Computed values

* the gas-phase dissociation NbF4(NEtMe)⁻ → NbF3(NEtMe) + F⁻: ωB97M-V//ωB97X-D3(BJ) (remark: not checked against measurements) dissociation energy at 0 K 3.57 eV
* gas-phase dissociation MnCp(CO)2(CNMe)⁺ → MnCp(CO)(CNMe) + CO⁺, CNMe: methyl isocyanide: ωB97M-V//ωB97X-D3(BJ) (remark: not checked against measurements; the double hybrid and the other functionals disagree; a ground state's spin is unsure) dissociation energy at 0 K 9.52 eV
* gas-phase dissociation W(CO)5(SMe2)⁺ → W(CO)5 + Me2S⁺: ωB97M-V//ωB97X-D3(BJ) (remark: not checked against measurements; far from the other functionals) dissociation energy at 0 K 2.98 eV
* the gas-phase dissociation RhCp(CO)(thf)⁺ → Rh(CO)(thf)⁺ + Cp, thf: tetrahydrofuran: ωB97M-V//ωB97X-D3(BJ) (remark: not checked against measurements; a ground state's spin is unsure) dissociation energy at 0 K 3.46 eV
* gas-phase dissociation WF6(thf)⁺ (in loosely held pieces) → WF5(thf) + F⁺, thf: tetrahydrofuran: ωB97M-V//ωB97X-D3(BJ) (remark: not checked against measurements) dissociation energy at 0 K 11.84 eV
* gas-phase dissociation S(NHMe)(NEtMe)⁺ → S(NHMe)⁺ + NEtMe: ωB97M-V//ωB97X-D3(BJ) (remark: not checked against measurements) dissociation energy at 0 K 2.98 eV
* gas-phase dissociation SeCl(NHtBu)⁺ → Se(NHtBu) + Cl⁺: ωB97M-V//ωB97X-D3(BJ) (remark: not checked against measurements; the ion is at best metastable) dissociation energy at 0 K 7.43 eV
* gas-phase dissociation SiCl3(hfac)⁻ → SiCl2(hfac)⁻ + Cl, hfac: hexafluoroacetylacetonato: ωB97M-V//ωB97X-D3(BJ) (remark: not checked against measurements) dissociation energy at 0 K 3.07 eV
* the gas-phase dissociation As(NEtMe)2(OH)⁻ → As(NEtMe)2⁻ + OH: ωB97M-V//ωB97X-D3(BJ) (remark: not checked against measurements; the ion is at best metastable) dissociation energy at 0 K 2.13 eV
* rearranged NiPr$_{2}$⁺ → CH$_{3}$CHNCH(CH$_{3}$)$_{2}$⁺ + CH$_{3}$ (gas phase), parent molecule: diisopropylaminyl radical: ωB97M-V//ωB97X-D3(BJ) (remark: not checked against measurements) dissociation energy at 0 K 4.66 eV
* gas-phase dissociation SiCl3(iPr-amd)⁺ → SiCl3 + iPr-amd⁺ (rearranged), iPr-amd: N,N'-diisopropylacetamidinato: ωB97M-V//ωB97X-D3(BJ) (remark: not checked against measurements) dissociation energy at 0 K 1.62 eV
* gas-phase dissociation HfH(NMe2)⁺ → HfH + NMe2⁺ (rearranged): ωB97M-V//ωB97X-D3(BJ) (remark: not checked against measurements) dissociation energy at 0 K 3.43 eV